## CdBeO2 (I-42d)
r²SCAN results
volume: 10.3 Å³ per atom